compound & space group & case & functional & cubic anharmonicity of the forces at classical thermal amplitudes as a percentage of the harmonic term & four-phonon percentage of the total scattering rate of heat-carrying phonons & percentage of lattice thermal conductivity from wave-like tunnelling \\
\hline
Ca$_2$Mg(BO$_3$)$_2$ & #12 & at T = 300 K & r²SCAN & 13 & 17 & 15 \\
Ba$_2$Co(AsO$_4$)$_2$ & #2 & at T = 600 K & r2SCAN+U & 22 & 19 & 30 \\
Ba$_2$HfO$_2$S$_2$ & #139 & at T = 300 K & r²SCAN & 15 & 24 & 7 \\
Y2MnO4(AsO4) & I-4m2 & at 600 K & r2SCAN+U & 22 & 13 & 11 \\
åkermanite-type Sr$_2$CoSi$_2$O$_7$ & - & at T = 600 K & r2SCAN+U & 20 & 20 & 41 \\
Bi2Ge2Te5 & R3m & at 300 K & r2SCAN+rVV10 & 21 & 10 & 6 \\
Na2Ca3Al2F14 & I213 & at 300 K & r²SCAN & 18 & 17 & 55 \\
CoB (cobalt monoboride) & #62 & at T = 600 K & r²SCAN & 20 & 10 & 2 \\
Bi$_2$SiO$_5$ (bismuth metasilicate) & #36 & at T = 300 K & r²SCAN & 14 & 20 & 23 \\
Ca2GeS4 & Pnma & at 600 K & r2SCAN+rVV10 & 26 & 15 & 20 \\
LaHICl & #186 & at T = 300 K & r2SCAN+rVV10 & 20 & 7 & 1 \\
CuAu-ordered Ga$_2$AsP & #115 & at T = 600 K & r²SCAN & 22 & 15 & 0.00 \\
CdBeS$_2$ & #115 & at T = 300 K & r²SCAN & 18 & 9 & 1 \\
Mg$_3$MoO$_6$ & #146 & at T = 600 K & r²SCAN & 23 & 9 & 23 \\
MnSn(BO3)2 & R-3 & at 300 K & r2SCAN+U & 13 & 4 & 2 \\
Ba$_2$Zn$_2$O$_2$TeSe & #156 & at T = 300 K & r²SCAN & 23 & 8 & 3 \\
Zn$_3$ScAlO$_6$ & #160 & at T = 600 K & r²SCAN & 25 & 14 & 5 \\
TiCrIn$_2$F$_8$ & P$\bar{1}$, #2 & T/K = 300 & r2SCAN+U+rVV10 & 21 & 22 & 27 \\
La$_2$MgSiO$_6$ & #148 & at T = 600 K & r²SCAN & 16 & 17 & 23 \\
LaAlIrO$_6$ & #163 & at T = 600 K & r²SCAN & 20 & 9 & 17 \\
AgP$_{15}$ & #2 & at T = 300 K & r2SCAN+rVV10 & 15 & 8 & 7 \\
SrTiGeO$_5$ & #14 & at T = 300 K & r²SCAN & 15 & 7 & 17 \\
Ca$_2$Pd$_3$O$_8$ & #12 & at T = 600 K & r²SCAN & 20 & 7 & 4 \\
SrRuO$_4$ & #141 & at T = 300 K & r²SCAN & 18 & 21 & 11 \\
Cs$_2$BaThS$_4$ & #10 & at T = 300 K & r2SCAN+rVV10 & 21 & 17 & 4 \\
La6UO12 & R-3 & at 300 K & r²SCAN & 13 & 5 & 9 \\
Ca$_2$MnSbO$_6$ & #2 & at T = 600 K & r2SCAN+U & 21 & 17 & 29 \\
InHf$_3$F$_{15}$ & #167 & at T = 600 K & r²SCAN & 23 & 28 & 50 \\
Sr$_2$Zn$_2$O$_2$SeS & #156 & at T = 300 K & r²SCAN & 22 & 10 & 2 \\
BaSnP$_2$Se$_8$ & #147 & at T = 300 K & r2SCAN+rVV10 & 20 & 18 & 37 \\
PrP5 & P21/m & at 300 K & r²SCAN & 17 & 4 & 2 \\
Ca$_2$BiGaO$_6$ & #14 & at T = 300 K & r²SCAN & 17 & 10 & 14 \\